First-principles data

cadmium tin sulfide Cd4SnS5 (space group No. 139), on the lattice of Pb4SnS5
functional: DFT-LDA
density of states within about 0.2 eV of the Fermi energy: 0.101 states/eV per atom

ordered Sn3.5Si2.5C (space group No. 160)
functional: r2SCAN meta-GGA
ρ_calc: 5.074 g/cm^3
⟨d_NN⟩: 2.378 Å
lattice constant a: 3.545 Å
lattice parameter c: 89.82 Å
mean radius of the first coordination shell around the tin site: 3.063 Å

ordered In0.375Ga0.625P0.25As0.75 (space group No. 160), +0.8% biaxial strain in the (0001) plane
functional: DFT (PBEsol)
energy relative to the unstrained structure: 1.297 meV/atom
average in-plane normal stress (+ tensile, − compressive): 1.068 GPa

ZrTiTe4 (space group P2/m), +1.8% shear strain between [010] and [100]
functional: r2SCAN+D3(BJ)
remark: without LO-TO splitting
highest optical phonon frequency at Γ: 250 cm-1